Calculated properties

Task: estimate the r2SCAN+rVV10 result for polar orthorhombic (Pca21) ZrO2 with Gd on 6.25% of the cation sites and compensating vacancies on 1.56% of the O sites ((111) film at +2% biaxial strain, one quasi-random Zr30Gd2O63 cell, uniform polarization reversal through the tetragonal structure) (remark: the tetragonal structure is distorted).
Answer: mean anion shift relative to the cation sublattice 0.463 Å and anion effective charge Z_eff averaged over its displacement -1.99 e

Task: estimate the r2SCAN+rVV10 result for ZrO2:Ge (Pca2₁, Ge on 6.25% of cation sites) ((001) layer under equibiaxial strain of +2%, one Zr30Ge2O64 special quasi-random cell, domain-wall-free switching with interchange of spacer and polar sublayers).
Answer: mean anion shift relative to the cation sublattice 0.403 Å and anion effective charge Z_eff averaged over its displacement -1.85 e

Q: What does r2SCAN+rVV10 give for Hf0.5Zr0.5O2:Ce (Pca2₁, Ce on 3.12% of cation sites) (stress-free, one Zr16Hf15CeO64 SQS, homogeneous ferroelectric reversal along the tetragonal-mediated path)?
A: The mean anion shift relative to the cation sublattice is 0.567 Å and the anion effective charge Z_eff averaged over its displacement is -1.96 e.

Q: What does r2SCAN+rVV10 give for polar orthorhombic (Pca21) ZrO2 with La on 3.12% of the cation sites and F on 1.56% of the anion sites (zero stress, single Zr31LaO63F SQS cell, homogeneous polarization switching with polar and spacer layers interchanged)?
A: The mean anion shift relative to the cation sublattice is 0.566 Å and the anion effective charge Z_eff averaged over its displacement is -1.95 e.

Task: estimate the r2SCAN+rVV10 result for GaN (wurtzite), Ca content 4.17% and Nb content 2.08% of cation sites (stress-free, one Ga45Ca2NbN48 SQS, homogeneous ferroelectric reversal along the path through the layered-hexagonal nonpolar reference).
Answer: mean anion shift relative to the cation sublattice 1.271 Å and anion effective charge Z_eff averaged over its displacement -2.98 e

Task: estimate the r2SCAN+rVV10 result for ZrO2:Te (Pca2₁, Te on 6.25% of cation sites) (stress-free, one Zr30Te2O64 SQS, homogeneous ferroelectric reversal along the tetragonal-mediated path).
Answer: mean anion shift relative to the cation sublattice 0.561 Å and anion effective charge Z_eff averaged over its displacement -1.90 e

Q: What does r2SCAN+rVV10 give for polar o-Hf0.5Zr0.5O2 with 6.25% of the cations replaced by Dy and 1.56% of the O sites left vacant as compensation (zero stress, single Hf15Zr15Dy2O63 SQS cell, homogeneous polarization switching with polar and spacer layers interchanged)?
A: The mean anion shift relative to the cation sublattice is 0.535 Å and the anion effective charge Z_eff averaged over its displacement is -1.96 e.

Task: estimate the r2SCAN+rVV10 result for polar o-Hf0.5Zr0.5O2 with 6.25% of the cations replaced by Y and 1.56% of the O sites left vacant as compensation ((111) layer under equibiaxial strain of +3%, one Hf15Zr15Y2O63 special quasi-random cell, domain-wall-free switching with interchange of spacer and polar sublayers).
Answer: mean anion shift relative to the cation sublattice 0.423 Å and anion effective charge Z_eff averaged over its displacement -1.94 e

Q: What does r2SCAN+rVV10 give for HfO2 in the polar orthorhombic Pca2_1 structure with Al replacing 6.25% and Ti replacing 3.12% of the cations, charge-balanced by vacancies on 1.56% of the O sites (zero stress, single Hf29Al2TiO63 SQS cell, homogeneous polarization switching with polar and spacer layers interchanged)?
A: The mean anion shift relative to the cation sublattice is 0.465 Å and the anion effective charge Z_eff averaged over its displacement is -1.94 e.

Task: estimate the r2SCAN+rVV10 result for ZrO2:Si (Pca2₁, Si on 6.25% of cation sites) ((111)-oriented film at +1% epitaxial strain, biaxial, one Zr30Si2O64 special quasirandom structure, uniform switching through the Pbcm phase, oxygen ions passing through the cation planes) (remark: the polar phase is strongly distorted).
Answer: mean anion shift relative to the cation sublattice 0.851 Å and anion effective charge Z_eff averaged over its displacement -2.02 e

Q: What does r2SCAN+rVV10 give for HfO2 in the polar orthorhombic Pca2_1 structure with Y replacing 6.25% and Ce replacing 3.12% of the cations, charge-balanced by vacancies on 1.56% of the O sites (stress-free, one Hf29Y2CeO63 SQS, homogeneous ferroelectric reversal along the tetragonal-mediated path)?
A: The mean anion shift relative to the cation sublattice is 0.521 Å and the anion effective charge Z_eff averaged over its displacement is -1.95 e.

Q: What does r2SCAN+rVV10 give for polar orthorhombic (Pca21) Hf0.5Zr0.5O2 with Ta on 6.25% of the cation sites and N on 3.12% of the anion sites (zero stress, single Hf15Zr15Ta2O62N2 SQS cell, homogeneous polarization switching with polar and spacer layers interchanged)?
A: The mean anion shift relative to the cation sublattice is 0.566 Å and the anion effective charge Z_eff averaged over its displacement is -1.98 e.